DFT results

Compound	Case	Theory	Remark	Result
otherwise H-covered 4H-SiC(11-20)	reaction AlCl3(g) → AlCl2* + Cl* (dissociative adsorption; AlCl2 goes to the C atom and Cl to the Si atom) at two bonded surface atoms (bare Si and bare C), 1.07 nm² cell	r2SCAN+rVV10	the saddle covers only a later part of the step	zero-point correction to the activation barrier (from the start of the path) -0.01 eV; change in zero-point energy from the separated reactants to the transition state 0.06 eV
β-Si3N4(0001) with 6.0 NH2 and 6.0 NH per nm²	etch step (*N)2(*NH)Si(CF3) + HF(g) → (*N)2(*NH)SiF + CHF3(g) (HF replacing CF3), 1.50 nm² cell	r2SCAN+rVV10	-	ΔZPE‡ (relative to the adsorbed state) -0.09 eV; ΔE_ZPE of the transition state vs. separated reactants -0.05 eV; zero-point energy correction to the adsorption energy prior to reaction 0.04 eV; ZPE(separated products) − ZPE(separated reactants) 0.13 eV
hydroxylated monoclinic HfO2(-111) with 2.3×10¹⁴ cm⁻² terminal and 2.3×10¹⁴ cm⁻² bridging OH groups	reaction O-H* + MoCl5 → O-MoCl4* + HCl (first ligand exchange), in-plane supercell area 1.31 nm²	r2SCAN+rVV10	other bonds change too	ΔZPE‡ (transition state minus adsorbed state) -0.20 eV; ZPE correction to the adsorption energy of the unreacted adsorbed state 0.08 eV
clean (-111) facet of m-ZrO2	ligand transfer O* + COCl2 → O-COCl* + Cl*, which hands Cl to a top Zr atom (originally bonded to 6 O), 1.33 nm² slab cell	r2SCAN+rVV10	-	zero-point energy correction to the activation barrier, relative to the adsorbed state -0.02 eV; ZPVE correction to the saddle-point energy relative to isolated reactants 0.02 eV; ZPE correction to the adsorption energy before reaction 0.03 eV; zero-point energy correction to the reaction energy, from separated reactants to product 0.08 eV
Si(100)-(2×1):H (one H per dimer atom)	reaction Si-H* + AlEt3 → Si-Et* + AlHEt2 (ligand's swap with surface hydrogen), A_cell = 1.18 nm²	r2SCAN+rVV10	-	zero-point correction to the barrier height measured from the adsorbed reactants 0.04 eV; change in zero-point energy from the separated reactants to the transition state 0.04 eV; ZPE correction to the pre-reaction adsorption energy 0.00 eV; ZPE(separated products) − ZPE(separated reactants) -0.01 eV
α-cristobalite SiO2(101) with 4.9 single silanols per nm²	reaction O-H* + SnMe(NMe2)3 → O-Sn(NMe2)3* + CH4 (first ligand exchange), 1.63 nm² cell	r2SCAN+rVV10	-	zero-point correction to the barrier height measured from the adsorbed reactants -0.13 eV; change in zero-point energy from the separated reactants to the transition state -0.13 eV; ZPE correction to the pre-reaction adsorption energy 0.00 eV; ZPE(separated products) − ZPE(separated reactants) -0.05 eV
clean Cu(111)	reaction Me* + H* → CH4 (ligand's removal by adsorbed hydrogen; following CH4 → Me* + H*), in-plane supercell area 0.88 nm²	r2SCAN+rVV10	-	ΔE_ZPE of activation -0.02 eV; ZPE correction to the reaction energy, with separated products as the final state 0.11 eV
RuAl(110) with 1.0 Cl per nm² on its terrace	etch step *RuCl + *Cl → RuCl2(g) (the Ru is an adatom, and takes Cl from the terrace), 1.00 nm² slab cell	r2SCAN+rVV10	r2SCAN+rVV10's magnetism here may be an artefact	ZPE correction to E_a 0.00 eV
Ge(100)-(2×1):F with one F per dimer atom	etch step Br2(g) → Br (on a further Ge and a further Ge) + Br (on the site's own Ge), with the surface's Ge-Ge parted, and Ge-F formed (the first reaction of Br2 near the Ge-Ge back bond of (*Ge)2GeF2; once the site has reacted with 1 F2), A_cell = 1.28 nm²	r2SCAN+rVV10	-	ΔZPE‡ (relative to the adsorbed state) -0.01 eV; ΔE_ZPE of the transition state vs. separated reactants 0.01 eV; zero-point energy correction to the adsorption energy prior to reaction 0.01 eV; ZPE correction to the reaction energy (separated reactants → product) 0.00 eV
hydroxylated anatase TiO2(001), with 4.7 terminal OH per nm²	reaction O-H* + TiCp(NMe2)3 → O-Ti(NMe2)3* + CpH (first ligand exchange), 1.28 nm² cell	r2SCAN+rVV10	charge probably enters the slab's conduction band, so it's sensitive to the k-mesh and method	ΔZPE‡ (transition state minus adsorbed state) -0.15 eV; ZPE correction to the adsorption energy of the unreacted adsorbed state 0.01 eV
NH2/H-terminated GaN(10-10) (one NH2 per surface Ga, one H per surface N)	etch step *Ga + *NH2 + HCl(g) + H2O(g) → *Ga-Cl + H2O(g) + NH3(g) (HCl turning NH2 into NH3, with H2O as the proton's relay), A_cell = 0.99 nm²	r2SCAN+rVV10	the saddle covers only a later part of the step	zero-point correction to the activation barrier (from the start of the path) 0.00 eV; ΔE_ZPE of the transition state vs. separated reactants 0.25 eV
otherwise H-terminated Ge(001)-(2×1)	reaction Si2H6(g) → SiH3* + SiH3* (dissociative adsorption; SiH3 goes to the Ge atom and SiH3 to the Ga atom) at the two atoms of one dimer (bare Ge and bare Ga), in-plane supercell area 2.56 nm²	r2SCAN+rVV10	-	ΔZPE‡ (transition state minus adsorbed state) -0.07 eV; ΔE_ZPE of the TS with respect to the separated reactants -0.04 eV; ZPE correction to the adsorption energy of the unreacted adsorbed state 0.03 eV; zero-point energy correction to the reaction energy from the separated reactants to the product 0.00 eV
unpassivated surface of amorphous InGaZnO4	etch step COF2(g) → COF (on 1 Ga and 1 O) + F (on 2 Zn), with the surface's O-Ga and In-O formed (COF2 breaking its C-F bond), A_cell = 1.16 nm²	r2SCAN+rVV10	one patch of a glass that a learned potential made; the path starts from an adduct; the saddle covers only a later part of the step	ΔZPE‡ (relative to the adsorbed state) -0.02 eV
hydroxylated α-Al2O3(0001), with 15.3 bridging OH per nm²	reaction O-H* + O-Ga(OH)2* → (O)2Ga(OH)* + H2O (condensation; following O-H* + GaMe3 → O-GaMe2* + CH4 and then O-GaMe2* + H2O → O-GaMe(OH)* + CH4 and then O-GaMe(OH)* + H2O → O-Ga(OH)2* + CH4; the grafted Ga is bonded to one O and one OH of the surface), 1.37 nm² cell	r2SCAN+rVV10	-	ZPE correction to E_a -0.08 eV; zero-point correction to the reaction energy to the separated products -0.10 eV
amorphous Si2N2O with 1.7 NH2, 3.4 OH and 3.4 NH per nm²	reaction NH2* + H2O → OH* + NH3 (surface group's replacement), A_cell = 1.18 nm²	r2SCAN+rVV10	one patch of a glass that a learned potential made	zero-point correction to the barrier height measured from the adsorbed reactants -0.10 eV; change in zero-point energy from the separated reactants to the transition state 0.04 eV; ZPE correction to the pre-reaction adsorption energy 0.13 eV
otherwise bare InN(10-10)	reaction Al(CH3)2* → AlCH3* + CH3* (decomposition of an adsorbed fragment; the group's CH3 moves to a surface In atom that is three or more bonds from its site, and its Al atom bonds to a surface N atom that is two bonds from its site) at two bonded surface atoms (In-H and N-Al(CH3)2), in-plane supercell area 1.61 nm²	r2SCAN+rVV10	-	zero-point vibrational energy correction to E_a, relative to an intermediate 0.01 eV
otherwise bare InSb(110)	reaction C2H5* → H* + C2H4(g) (β-hydride elimination; the group's β H atom goes to a surface Sb atom that is three or more bonds from its site) at two bonded surface atoms (In-C2H5 and bare Sb), in-plane supercell area 1.80 nm²	r2SCAN+rVV10	-	ZPE correction to the activation barrier, measured from the start of the path -0.20 eV
LaF3(0001)	ligand transfer F* + B(OCH3)3 → OCH3* + BF(OCH3)2, which hands OCH3 to a top La atom (originally bonded to 9 F), 1.33 nm² cell	r2SCAN+rVV10	the saddle covers only a later part of the step	zero-point energy correction to the activation barrier, relative to the adsorbed state -0.01 eV; ZPVE correction to the saddle-point energy relative to isolated reactants 0.04 eV
diamond(111) surface with a full monolayer of H, one per top C atom	etch step (*C)3CH + CF3(g) → (*C)3C• + CHF3(g) (CF3• taking H), A_cell = 0.88 nm²	r2SCAN+rVV10	-	ΔZPE‡ (relative to the adsorbed state) -0.15 eV; ΔE_ZPE of the transition state vs. separated reactants -0.15 eV; zero-point energy correction to the adsorption energy prior to reaction 0 eV; ZPE(separated products) − ZPE(separated reactants) 0.01 eV
amorphous AlF3 (a-AlF3)	ligand transfer F* + TiCl4 → Cl* + TiFCl3, which hands Cl to a top Al atom (originally bonded to 5 F), 1.39 nm² slab cell	r2SCAN+rVV10	one site of one small amorphous model	zero-point energy correction to the activation barrier, relative to the adsorbed state -0.02 eV; ZPVE correction to the saddle-point energy relative to isolated reactants 0.00 eV; ZPE correction to the adsorption energy before reaction 0.02 eV; ΔE_ZPE for the reaction, from isolated reactants to isolated products -0.01 eV
clean GaAs(111)B-(2×2) surface	reaction Si2H6(g) → SiH3* + SiH3* (dissociative adsorption) at two atoms of one trimer (bare As and bare As), in-plane supercell area 1.66 nm²	r2SCAN+rVV10	-	ΔZPE‡ (transition state minus adsorbed state) -0.03 eV; ΔE_ZPE of the TS with respect to the separated reactants 0.00 eV; ZPE correction to the adsorption energy of the unreacted adsorbed state 0.03 eV; zero-point energy correction to the reaction energy from the separated reactants to the product 0.04 eV
clean W(110)	reaction Me* → CH2* + H* (ligand's decomposition on a metal; following CH4 → Me* + H), in-plane supercell area 1.13 nm²	r2SCAN+rVV10	-	ΔE_ZPE of activation -0.15 eV; zero-point energy correction to the reaction energy -0.13 eV
hydroxylated rutile SnO2(110) with 4.7 terminal OH and 4.7 μ-OH per nm²	reaction O-ZnMe* + H2O → O-Zn(OH)* + CH4 (co-reactant's ligand exchange; following O-H* + ZnMe2 → O-ZnMe* + CH4; the grafted Zn is bonded to one O and one OH of the surface), in-plane supercell area 1.29 nm²	r2SCAN+rVV10	sensitive to the slab's thickness	ΔZPE‡ (transition state minus adsorbed state) -0.10 eV; ΔE_ZPE of the TS with respect to the separated reactants 0.00 eV; ZPE correction to the adsorption energy of the unreacted adsorbed state 0.10 eV
bare rutile GeO2(110)	etch step NF3(g) → F (on 1 Ge) + NF2 (on 1 O) (NF3 breaking its N-F bond), 1.07 nm² cell	r2SCAN+rVV10	sensitive to the slab's thickness	ΔZPE‡ (relative to the adsorbed state) -0.01 eV; ΔE_ZPE of the transition state vs. separated reactants 0.01 eV; zero-point energy correction to the adsorption energy prior to reaction 0.02 eV; ZPE correction to the reaction energy (separated reactants → product) 0.04 eV
bare In0.5Ga0.5As(110) surface	etch step (*As)2(*Br)2InBr → the surface without it + InBr3(g) (InBr3 leaving; once the site has reacted with 3 Br2), 1.46 nm² slab cell	r2SCAN+rVV10	the alloy is an ordered stand-in; the saddle covers only part of the step	ZPE correction to E_a -0.01 eV
(110) surface of tantalum carrying 0.8 F per nm² on the terrace	etch step *TaF4 + *F → TaF5(g) (the Ta is an adatom, and takes F from the terrace), 1.23 nm² slab cell	r2SCAN+rVV10	other bonds change too	ZPE correction to E_a -0.03 eV; ZPE correction to ΔE_r to the separated products -0.02 eV
hexagonal La2O3(0001) surface, bare	etch step CHF3(g) → CHF2 (on 1 La and 1 O) + F (on 3 La), with the surface's La-O formed (CHF3 breaking its C-F bond), A_cell = 1.20 nm²	r2SCAN+rVV10	-	ΔZPE‡ (relative to the adsorbed state) -0.07 eV; ΔE_ZPE of the transition state vs. separated reactants -0.04 eV; zero-point energy correction to the adsorption energy prior to reaction 0.03 eV; ZPE correction to the reaction energy (separated reactants → product) 0.03 eV
LaCl3(10-10)	ligand transfer Cl* + HCOOH → HCOO* + HCl, which hands HCOO to a top La atom (originally bonded to 8 Cl), 1.96 nm² slab cell	r2SCAN+rVV10	-	zero-point energy correction to the activation barrier, relative to the adsorbed state -0.14 eV; ZPVE correction to the saddle-point energy relative to isolated reactants -0.09 eV; ZPE correction to the adsorption energy before reaction 0.05 eV; ΔE_ZPE for the reaction, from isolated reactants to isolated products -0.12 eV
otherwise H-terminated Ge(001)-(2×1)	reaction SiH3Cl(g) → SiH2Cl* + H* (dissociative adsorption; SiH2Cl goes to the Ge atom and H to the Sn atom) at the two atoms of one dimer (bare Ge and bare Sn), in-plane supercell area 2.56 nm²	r2SCAN+rVV10	-	ΔZPE‡ (transition state minus adsorbed state) -0.06 eV; ΔE_ZPE of the TS with respect to the separated reactants -0.04 eV; ZPE correction to the adsorption energy of the unreacted adsorbed state 0.03 eV; zero-point energy correction to the reaction energy from the separated reactants to the product -0.01 eV
clean Pt(111)	reaction F* + H* → HF (ligand's removal by adsorbed hydrogen; following HF → F* + H*), in-plane supercell area 1.07 nm²	r2SCAN+rVV10	its electronic state is in doubt	ΔE_ZPE of activation -0.02 eV; ZPE correction to the reaction energy, with separated products as the final state 0.07 eV